DFT results

## AsSe3Tl3 (R3m)
DFT-PBE results
electron effective mass: 0.37 electron masses

## TiSi2O6 (C222)
DFT-PBEsol results
remark: doubtful
electron effective mass: 3.16 electron masses

## MgGeO2 (Cmc21)
rev-vdW-DF2 results
electron effective mass: 0.42 electron masses

## NbO6Rb2Ta (P4/mmm)
DFT-PBE results
remark: doubtful
electron effective mass: 0.40 electron masses

## ordered Sn0.25Si0.75O2 (P2/m)
DFT-PBE results
electron effective mass: 0.39 electron masses

## chalcopyrite-type LiN2P, biaxially strained by -1.5% in the (001) plane
optB88-vdW results
electron effective mass: 0.44 electron masses

## cubic perovskite KO3Ta, +2.4% equibiaxial strain in (111), other strain components zero
DFT-r2SCAN results
remark: doubtful: the result may have an error that comes from the set-up or the analysis
electron effective mass: 0.44 electron masses
experimental value: unstrained KO3Ta (perovskite, Pm-3m): electron mass = 0.69 m_e

## Bi4S3Te3 (Cm)
PBE+D3(BJ) results
electron effective mass: 0.27 electron masses

## ordered Ge0.5Si0.5O2 (C2), biaxially strained by +0.8% in the (001) plane
GLLB-SC results
electron effective mass: 0.65 electron masses

## K4S4Sn (P-43m), biaxially strained by -0.75% in the (001) plane
PBEsol+D3(BJ) results
electron effective mass: 0.46 electron masses

## GeSi5N8 (Pm), -1.2% biaxial strain in the (001) plane
vdW-DF-cx results
electron effective mass: 0.76 electron masses

## ordered Sb2S1.5Se1.5 (Pmc2_1), +1.2% [001] uniaxial strain
PBEsol+D3 results
electron effective mass: 0.39 electron masses

## NaO4VZn (Cmcm)
DFT-PBEsol results
remark: doubtful
electron effective mass: 3.41 electron masses

## AgAlO2 (R-3m)
DFT-PBEsol results
electron effective mass: 0.31 electron masses

## Al3PAs2 (P3m1)
DFT-PBE results
electron effective mass: 0.33 electron masses

## ordered WS0.5Se1.5, two-dimensional structure
SCAN results
electron effective mass: 0.30 electron masses